Simulation summary

PBE0@PBE gives the (11-20) surface of NaYF4 in R-3m (5.9 Å film) an ionization potential (IP) of 10.26 eV.

DFT (PBE) predicts that the GaAlAs$_2$ (11-20) surface in P3m1, no. 156 (film 10.1 angstroms in thickness) has an ionization potential (IP) of 5.27 eV.

DFT (PBEsol) predicts that the CuPt-ordered Ga$_2$PAs (11-20) surface in R3m, no. 160 (film 5.9 angstroms in thickness) has an ionization potential (IP) of 5.18 eV.

SCAN predicts that a (110) slab of SrS (strontium sulphide) (~8 Å thick, outermost Sr replaced by Sn) has an ionization potential (IP) of 5.40 eV.

hybrid DFT (HSE06) gives a freestanding sheet of Hf$_2$SnS$_6$ an ionization potential (IP) of 7.12 eV.

DFT (PBEsol) gives the InGaN$_2$ (010) surface in Pmc2$_1$, no. 26 (film 17.7 angstroms in thickness) an ionization potential (IP) of 5.19 eV.

HSEsol predicts that the marcasite-type iron diselenide (010) surface (film 11.6 angstroms in thickness) (remark: doubtful) has an ionization potential (IP) of 5.49 eV.

DFT (PBEsol) predicts that the (001) surface of ScAlN2 in I41/amd (8.3 Å film) has an ionization potential (IP) of 3.84 eV.

PBE0@PBE predicts that the MgZnSSe (11-20) surface in P3m1, no. 156 (film 10.1 angstroms in thickness) has an ionization potential (IP) of 7.13 eV.

DFT (PBEsol) gives the YInN$_2$ (100) surface in P4/nmm, no. 129 (film 6.9 angstroms in thickness) an ionization potential (IP) of 3.76 eV.

PBE+D2 predicts that a freestanding sheet of Mn$_2$PAsS$_6$ in Cm, no. 8 (1-layer-thick film) (remark: doubtful) has an ionization potential (IP) of 4.80 eV.

PBE0@PBE predicts that the (110) surface of chalcopyrite AgGaS2 in I-42d (6.1 Å film) has an ionization potential (IP) of 7.21 eV.

optB88-vdW predicts that a freestanding sheet of 1T-PtSSe (1-layer-thick film) (remark: doubtful) has an ionization potential (IP) of 6.48 eV.

HSEsol gives the La$_4$N$_2$Se$_3$ (100) surface in Pnnm, no. 58 (film 10.8 angstroms in thickness) an ionization potential (IP) of 4.91 eV.

DFT (r2SCAN) gives a sheet of GeBrI in P3m1 (2 layers) (remark: doubtful) an ionization potential (IP) of 5.76 eV.

DFT (PBEsol) predicts that a freestanding sheet of SnGeS$_2$ in Pmc2$_1$, no. 26 (1-layer-thick film) (remark: doubtful) has an ionization potential (IP) of 5.11 eV.